Simulation summary

| compound | case | method | remark | result |
|---|---|---|---|---|
| t-phase ZrO2 (P42/nmc) with 6.25% Ga (cation-site basis) and 1.56% compensating O vacancies (O-site basis) | polar-phase (001) in-plane lattice, ε∥ = +1%, this phase in its lowest-energy epitaxial orientation, single quasirandom Zr30Ga2O63 supercell | r2SCAN+rVV10 | the tetragonal cell is distorted, and is tetragonal only on average | effective coordination number of Ga 4.0; mean bond length of Ga 1.877 Å; effective coordination number of Zr 6.2; mean bond length of Zr 2.137 Å; effective coordination number of O 3.0; mean bond length of O 2.120 Å |
| zinc-blende-type GaN alloyed with Ca and Zr at cation fractions of 25% and 25%, respectively | stress-free, Ga24Ca12Zr12N48 SQS supercell, one configuration | r2SCAN+rVV10 | - | effective coordination number of Ga 3.9; mean bond length of Ga 1.976 Å; effective coordination number of Zr 3.9; mean bond length of Zr 2.070 Å; effective coordination number of Ca 3.9; mean bond length of Ca 2.297 Å |
| t-phase Hf0.5Zr0.5O2 (P42/nmc) with 6.25% Ga (cation-site basis) and 1.56% compensating O vacancies (O-site basis) | polar-phase (111) in-plane lattice, ε∥ = -3%, this phase in its lowest-energy epitaxial orientation, single quasirandom Hf15Zr15Ga2O63 supercell | r2SCAN+rVV10 | the tetragonal cell is distorted, and is tetragonal only on average | effective coordination number of Ga 4.1; mean bond length of Ga 1.906 Å; effective coordination number of Hf 6.3; mean bond length of Hf 2.117 Å; effective coordination number of Zr 6.3; mean bond length of Zr 2.132 Å |
| anatase TiO2 supercell of 16 formula units with 2 Ga and 1 Mo substituting for Ti | most stable of the configurations tested, unstressed P-4m2 structure | r2SCAN+rVV10 | not checked against measurements | effective coordination number of Ga 5.9; largest displacement of Ga from its ideal site 0.02 Å; mean bond length of Mo 1.899 Å; shortest bond of Mo 1.871 Å; effective coordination number of Mo 5.9; largest displacement of Mo from its ideal site 0.00 Å |